Calculated properties

crystal  space group  system  method  remark  result
rearrangement of adsorbed Ta(NH)I$_{3}$ to adsorbed Ta(HI)NI$_{2}$ on the N-terminated (10$\bar{1}$1) surface of ε-TaN  -  -  RPBE//rev-vdW-DF2  a pose with a barely broken bond is lower; the path's real top is probably higher; only an estimate, as no saddle converged  activation barrier from the adsorbed reactant 0.95 eV
bixbyite In$_{2}$O$_{3}$  Ia$\bar{3}$, cubic  substitutional Mn on the In site (Mn$_{In}$), C2-symmetric In site, charge +1, 3 unpaired electrons, free-carrier scattering excluded  HSE06 (partly with r2SCAN force constants) + T-matrix and Boltzmann transport  the same calculation in r2SCAN missed its lab check on dopants that give free carriers; the defect's scattering is probably a little low; leaves out scattering by the defect's spin or reorientation  threshold defect concentration (lowering the lattice thermal conductivity at 300 K by 10%) 1.5e+20 cm⁻³
amorphous ternary oxide containing indium and zinc in a mole ratio of 1 to 1  -  O atom (of a hydroxyl; neighbours Zn at 2.08 Å (which has 4 O), In at 2.25 Å (5 O), In at 2.39 Å (6 O); H at 1.002 Å; 1.0 Å from the defect) at interstitial H (charge -1; as a hydroxyl; nearest metals In at 2.6 Å, Zn at 2.6 Å, In at 2.6 Å, In at 2.9 Å and Zn at 2.9 Å)  r2SCAN ΔSCF  a learned potential made the glass; metals trap two of the electrons, and in HSE06 such forms are almost never as stable as charge +1; includes a lasting rearrangement of the glass; without the cell's charged background, about 0.2 eV higher per unit of positive charge  core-level O 1s binding-energy shift (relative to its element's mean in the defect-free film) 1.11 eV
alpha-quartz O$_{2}$Si  -  Mg–Mg defect pair (Mg$_{Si}$–Mg$_{Si}$), charge -1, spin 1/2, about C1 symmetry, nucleus: Si with 4 O at 1.60 to 1.61 Å, 6.6 Å from the atom with the most spin  PBEsol on HSE06 geometries  -  net spin on the atom (in its Voronoi cell) 0.000 electrons
hexagonal GaN  -  B–vacancy defect pair (B$_{Ga}$–v$_{N}$), total magnetic moment 1 μB for q = +2 and 0 μB for q = +1, metastable configuration at q = +1  DFT (r2SCAN)  one charge is never the lowest (negative U)  mass-weighted displacement ΔQ between the charge states (+2/+1) 3.66 amu^½ Å; largest displacement of an atom between the charge states (+2/+1) 0.26 Å
a-InGaZnO (In:Ga:Zn = 2:1:1)  -  O atom (bonded to 2 In and 2 Zn; 2.47 Å from the defect) at an O vacancy with one H 2.6 Å away (charge -1; as H on metal; the missing O was bonded to 1 In, 1 Ga and 2 Zn; the metals nearest to the vacant site are Ga at 1.6 Å, In at 1.7 Å, Zn at 2.2 Å, Zn at 2.3 Å and Zn at 3.6 Å)  HSE06 on r2SCAN geometries  such values missed their lab check; a learned potential made the glass; metals trap two of the electrons, and in HSE06 such forms are almost never as stable as charge +1  quadrupole coupling C_Q of ¹⁷O 1.97 MHz
Ge(001)-(2×1) with no spectator adsorbates around the reaction site  -  reaction CH3* + H* → CH4(g) (recombinative desorption) at neighbouring atoms of two dimers in one row (Ge-CH3 and Sn-H), periodic surface cell, 2.56 nm²  r2SCAN+rVV10  -  C-H distance at the transition state (a bond that the reaction forms) 1.44 Å; Ge-C distance at the transition state (a bond that the reaction breaks) 2.25 Å; Sn-H distance at the transition state (a bond that the reaction breaks) 2.09 Å; lower bound on the transition state's imaginary frequency 1281 cm-1
Ge at the coincidence interface of Mo(110) with β-Si3N4(0001)  -  substituting for Mo 1.1 Å from the interface plane, one solute atom per 1.05 nm², matched at 15:2 surface cells, rotated by 19.5°, Si3N4 strained by 3.6% and 1.5%  DFT (r2SCAN)  not checked against measurements; an idealized interface, with no sites tried inside the Si3N4  segregation energy from a substitutional site in bulk Mo (negative if bound) -0.61 eV
orthorhombic Hf0.5Zr0.5O2 between TiN(111) electrodes  -  O atom (bonded to 1 Zr at 2.02 Å and 3 Ti at 2.07 to 2.12 Å; 2.9 Å from the defect's centre; 1.1 Å outside the electrode's outer plane that the polarization points towards) at Cl on O's site (1.6 Å into the orthorhombic Hf0.5Zr0.5O2 from the electrode's outer plane that the polarization points towards) in a stack  r2SCAN ΔSCF  atoms' shifts narrowly missed their lab check; one small model of the interface; includes a wider rearrangement of the stack; atoms move off their sites; the stack's own moments are left out  core-level O 1s binding-energy shift (relative to the same atom without the defect) 0.31 eV
bare (110) face of RuAl  -  F atom (bonded to Ta; F-Ta 1.87 Å) of intact adsorbed TaF5, adsorbate coverage of 1.00 per nm²  PBEsol ΔSCF on r2SCAN+rVV10 geometries  not checked against measurements  core-level F 1s binding-energy shift (relative to F bonded to Ta in gaseous TaF5, a mean over 5 such atoms, after adding the adsorbate-free surface's work function) -3.50 eV
gaseous NbCl4(NEtMe)⁺  -  doublet, cation of: tetrachloro(ethylmethylamido)niobium  ωB97X-D3(BJ)  the ion is at best metastable  zero-point energy 3.152 eV
amorphous ternary oxide containing gallium and zinc in a mole ratio of 1 to 2  -  O atom (bonded to 2 Ga and 1 Zn at 1.87 to 2.04 Å), defect-free, melt-quenched sample 3  HSE06 on r2SCAN geometries  such values missed their lab check; a learned potential made the glass  quadrupole coupling C_Q of ¹⁷O 4.68 MHz
Y$_{2}$O$_{3}$ glass  -  reaction Y-O + HBr → Y-Br + H-O of one molecule with one Y-O bond, one representative scissile bond (2.21 Å), attacked Y centre bound to 6 O, leaving-group O bound to 4 Y at 100°, 104° and 123° to the scissile bond  r2SCAN+rVV10  a learned potential made the glass  calculated gap of the cell at Γ (before the molecule comes) 4.28 eV
InF$_{3}$(01$\bar{1}$2)  -  top In atom (originally bonded to 6 F) carrying 2 acnac (the surface has 2 F fewer; acnac = 4-iminopent-2-en-2-olate), 1.17 nm^2 surface supercell  r2SCAN+rVV10  a state may be metastable; crowded by its periodic images  Bader charge of the In atom 2.18 e; total Bader charge of the ligands -1.05 e; outward displacement of the In atom 0.13 Å; length of the In atom's shortest bond to the surface 2.07 Å; number of the In atom's remaining bonds to the surface 4
amorphous ternary oxide containing indium and gallium in a mole ratio of 1 to 5  -  O atom (bonded to 2 In and 1 Ga at 1.85 to 2.21 Å), defect-free, melt-quenched sample 5  HSE06 on r2SCAN geometries  such values missed their lab check; a learned potential made the glass  quadrupole coupling C_Q of ¹⁷O 5.98 MHz
anatase TiO$_{2}$(001) hydroxylated to 4.7 terminal OH groups/nm²  -  C atom (in C4H12NSi; bonded to 3 H and C; one of 2 alike) of the adsorbed product of the step O-H* + SiH2(NEt2)2 → O-SiH2(NEt2)* + HNEt2, adsorbate coverage of 0.78 per nm²  PBEsol ΔSCF on r2SCAN+rVV10 geometries  not checked against measurements; the real surface's full reconstruction is left out; the product may have lower forms  core-level C 1s binding-energy shift (relative to C bonded to 3 H and C in gaseous SiH2(NEt2)2) -0.41 eV
stepped Nb(110) surface with a single Al adatom at a close-packed step  -  -  r2SCAN+rVV10  this method missed its lab check on barriers; the slab's magnetism may be an artefact  hopping barrier along the step's foot 0.414 eV
Ge(111) with a single hydrogen atom chemisorbed on each first-layer germanium atom  -  etch step (*Ge)2GeCl2 + HCl(g) → (*Ge)GeCl3 + *GeH (HCl breaking the Ge-Ge back bond; once the site has reacted with 1 HCl), supercell cross-section 1.25 nm²  r2SCAN+rVV10  its k-points omit Γ, so the gap may be too wide  highest occupied level of the slab (before the step, relative to vacuum) -5.22 eV; lowest unoccupied level of the slab (before the step, relative to vacuum) -3.70 eV
gas-phase abstraction MoHCp(CO)3 + Cl → MoCp(CO)3 + HCl  -  -  ωB97M-V//ωB97X-D3(BJ)  -  Eckart tunneling factor at the highest transition state (100 °C) 1; Eckart tunneling factor at the highest transition state (200 °C) 1; Eckart tunneling factor at the highest transition state (300 °C) 1; Eckart tunneling factor at the highest transition state (400 °C) 1
thermal (plasma-free) ALD of Ru on Ru(10$\bar{1}$1), Ru(dmbd)(CO)$_{3}$ + N$_{2}$H$_{4}$ chemistry  -  doses: 10 Pa for 2 s then 100 Pa for 10 s, with 5 s purges, dmbd: 2,3-dimethylbutadiene  a mean-field microkinetic model on optB88-vdW//rev-vdW-DF2 (worse than guessing on published processes)  this model missed its lab check; the precursor already loosens a ligand as it lands; the model has no sink for the precursor's carbon, so any that stays limits growth  lowest temperature of the ALD window (scanned from 50 to 400 °C) 350 °C
regular Hf atom (as a self-trapping site) near the interface of amorphous HfO2 on amorphous In3GaZn2O8  -  2.4 Å from interface 1 in a-HfO$_{2}$, coordinated by 6 O  HISS  one site in one model; includes a wider rearrangement of the stack; involves a charge at which the stack's own anions bond to each other; not converged with the cell's size; the same calculation in HSE06 missed its lab check  transition level above valence band of amorphous In3GaZn2O8 (+2/0) 0.91 eV
InGaAs2  -  recoiling Ga atom, CuAu-ordered zinc blende structure, bonded to 4 As, 144-atom cell at 0 K, kicked about 3° off [-1-1-1], 68° from pointing at a bonded neighbour, on a line that passes 2.2 Å from the In atom 3.5 Å ahead  r2SCAN molecular dynamics  not checked against measurements  energy stored in the relaxed damage (after a recoil of 7.57 eV) 4.65 eV; energy stored in the relaxed damage (after a recoil of 8.29 eV) 4.65 eV
amorphous ternary oxide containing indium and zinc in a mole ratio of 5 to 1  -  In atom (bonded to 6 O at 2.10 to 2.29 Å) (the lower in coupling of 2 such), defect-free, melt-quenched sample 6  DFT (r2SCAN)  such values missed their lab check, which had only other elements; a learned potential made the glass  quadrupole coupling C_Q of ¹¹⁵In -145 MHz; field-gradient asymmetry η 0.67
amorphous ternary oxide containing gallium and zinc in a mole ratio of 2 to 1  -  O atom (of a hydroxyl; neighbours Ga at 1.85 Å (which has 4 O), Ga at 1.87 Å (4 O); H at 1.053 Å; 1.05 Å from the defect) at interstitial H (charge +1; as a hydroxyl; nearest metals Ga at 2.2 Å, Ga at 2.4 Å, Ga at 2.6 Å, Ga at 3.1 Å and Zn at 3.3 Å)  r2SCAN with a full core hole  such values missed their lab check; a learned potential made the glass  shift of the onset of the O K-edge absorption (relative to the same atom without the defect) 2.15 eV; shift of the centroid of the O K-edge absorption (relative to the same atom without the defect) 1.32 eV